Simulation summary

Crystal	Symmetry	System	Functional	Remark	Result
Hf6Rh8NiPt	#139	-	DFT-r2SCAN	-	density of states N(E) averaged over approximately EF ± 0.4 eV 0.480 states/eV per atom; excess enthalpy over a mechanical mixture of P4/mmm Hf3Rh4Ni and P4/mmm Hf3Rh4Pt -13.27 meV/atom
Ir3ZnGa2	#123	-	DFT-r2SCAN	-	density of states N(E) averaged over approximately EF ± 0.4 eV 0.186 states/eV per atom
Mo3VS6Se2	#44	As_{Se}, 1 in 4	DFT (LDA)	-	density of states N(E) averaged over approximately EF ± 0.4 eV 0.470 states/eV per atom
WMo2Al8	#12	-	r²SCAN+SOC	-	density of states N(E) averaged over approximately EF ± 0.4 eV 0.170 states/eV per atom
Co4Pd3	#156	-	DFT-r2SCAN	-	density of states N(E) averaged over approximately EF ± 0.4 eV 0.858 states/eV per atom; spin polarization ratio near the Fermi energy -67.59 %; highest spin moment of any atom 2.186 μB
Ti2Ru	#69	-	MS0	-	density of states N(E) averaged over approximately EF ± 0.4 eV 0.998 states/eV per atom
YTaAl	P4/nmm	neutral Al vacancy, 24-atom cell	OFR2	-	density of states N(E) averaged over approximately EF ± 0.4 eV 0.943 states/eV per atom
BaMgPdAl	#160	-	MS-PBEl	-	density of states N(E) averaged over approximately EF ± 0.4 eV 0.708 states/eV per atom
MgYPd2	#123	V_{Mg}^×, 32-atom cell	AM05	-	density of states N(E) averaged over approximately EF ± 0.4 eV 0.425 states/eV per atom
ordered Fe3Ga0.5Al0.5	#123	-	DFT-r2SCAN	-	density of states N(E) averaged over approximately EF ± 0.4 eV 0.450 states/eV per atom; spin polarization ratio near the Fermi energy -45.12 %; highest spin moment of any atom 2.580 μB
PdSn5	#69	Co_{Pd}, 1 in 4	BEEF-vdW	-	density of states N(E) averaged over approximately EF ± 0.4 eV 0.513 states/eV per atom
Ti3MoSi4	#36	-	DFT-HSE06	-	density of states N(E) averaged over approximately EF ± 0.4 eV 0.456 states/eV per atom
AgIn2	#225	In_{Ag}^×, 24-atom cell	DFT-HSE06	doubtful	density of states N(E) averaged over approximately EF ± 0.4 eV 0.347 states/eV per atom
WNi3	#223	Pt_{Ni}, 16.7% Pt	r²SCAN+rVV10	-	density of states N(E) averaged over approximately EF ± 0.4 eV 0.377 states/eV per atom
MgIn5Se8	I-4m2	neutral Se interstitial, 28-atom cell	DFT-HSE06	-	density of states N(E) averaged over approximately EF ± 0.4 eV 0.052 states/eV per atom
ordered CaPt2Sn0.5Si1.5	#115	-	DFT-r2SCAN	-	density of states N(E) averaged over approximately EF ± 0.4 eV 0.393 states/eV per atom
W3ReS7Se	#156	-	HISS	-	density of states N(E) averaged over approximately EF ± 0.4 eV 0.158 states/eV per atom
Ba2ScPd4Sb3	#115	Bi_{Sb} (5-fold site), 16.7% Bi	AM05	-	density of states N(E) averaged over approximately EF ± 0.4 eV 0.580 states/eV per atom
Ir2InO6	#162	-	DFT (LDA)	-	density of states N(E) averaged over approximately EF ± 0.4 eV 0.754 states/eV per atom; highest spin moment of any atom 0.000 μB
SnSiGe2	P3m1	Bi substituting for Sn (next to 4 Ge), 12.5% Bi	rev-vdW-DF2	-	density of states N(E) averaged over approximately EF ± 0.4 eV 0.186 states/eV per atom
Y4Au3Zn	P4/mmm	neutral Au-on-Zn antisite, 32-atom cell	DFT-PBEsol	-	density of states N(E) averaged over approximately EF ± 0.4 eV 0.719 states/eV per atom
SrZnF5	C2/c	La substituting for Sr, 1 in 4	DFT-r2SCAN	doubtful: the average over energy may be far from the value at the Fermi level itself, and can even change the other way	density of states N(E) averaged over approximately EF ± 0.4 eV 0.489 states/eV per atom
Hf2Zr2CoRuSi4	#8	-	DFT-r2SCAN	-	density of states N(E) averaged over approximately EF ± 0.4 eV 0.525 states/eV per atom; excess enthalpy over a mechanical mixture of C2/m HfZrCoSi2 and C2/m HfZrRuSi2 10.43 meV/atom
L12 Pt3Sn	#221	Si_{Sn}, 12.5% Si	rev-vdW-DF2	-	density of states N(E) averaged over approximately EF ± 0.4 eV 0.365 states/eV per atom